First-principles data

Compound & Symmetry & System & Method & Average volume per atom [Å3/atom] \\
\hline
trigonal Ga$_4$NP$_3$ & P3m1 & ε_[1$\bar{1}$00] = +2%, uniaxial & GFN1-xTB (tight binding) & 20.5 \\
tetragonal TaBAsO & P4/nmm & - & SCAN+rVV10 & 12.7 \\